DFT results

DFT-LDA predicts that the (11-20) surface of TlCrVI6 in P312 (10.6 Å film) has a magnetization M of 0.7 μB per atom.

r²SCAN predicts that a (101)-oriented Fe2MnNi3 surface in P4/mmm (t_film = 7.2 Å) has a magnetization M of 1.9 μB per atom.

HSE gives a (110)-oriented AlCo2Mo surface in Fm-3m (t_film = 10.3 Å) a magnetization M of 0.7 μB per atom.

r²SCAN predicts that the (001) surface of TiTaO4 in P2/c (10.0 Å film) has a magnetization M of 0.2 μB per atom.

r2SCAN+rVV10 predicts that a (11-20)-oriented CoF6Os surface in R-3 (t_film = 10.4 Å) has a magnetization M of 0.8 μB per atom.

DFT-LDA predicts that Fe5Si3 in Im-3m has a magnetization M of 0.4 μB per atom. In experiments on Fe5Si3 (D8_8 (Mn5Si3 type), P63/mcm), the saturation moment per atom is 0.606 μB (0 K).

r²SCAN predicts that As2CoCr in Pmn2_1 has a magnetization M of 0.8 μB per atom.

PBEsol+U gives AgO6V2 in P-1 a magnetization M of 0.1 μB per atom.

DFT-LDA predicts that the (001) surface of γ-MnO2 in C2/m (6.0 Å film) (remark: not the ground state) has a magnetization M of 1.0 μB per atom.

r²SCAN predicts that the (11-20) surface of Mn2Fe4Co in R3m (6.1 Å film) has a magnetization M of 3.0 μB per atom.

r²SCAN gives a (110)-oriented FeTa5 surface in P4/mmm (t_film = 6.7 Å) a magnetization M of 0.1 μB per atom.

r2SCAN+rVV10 predicts that a (100)-oriented CaNi2O5 surface in Pmmn (t_film = 3.6 Å) has a magnetization M of 0.2 μB per atom.

MS0 gives Co4Ni in I4/m a magnetization M of 1.6 μB per atom.

SOGGA predicts that a (101)-oriented Mn2Ta3W surface in P4/mmm (t_film = 11.7 Å) (remark: doubtful: the result may owe much to the strain of another method's geometry) has a magnetization M of 0.3 μB per atom.

r²SCAN predicts that a (0001)-oriented As3BaMn3 surface in P6_3/m (t_film = 4.1 Å) has a magnetization M of 1.9 μB per atom.

r²SCAN predicts that a (100)-oriented film of Hf2Mg3N6Ti (roughly 13 angstroms thick, using the ordered phase's crystallographic axes, outermost magnesium atoms replaced by manganese) has a magnetization M of 0.4 μB per atom.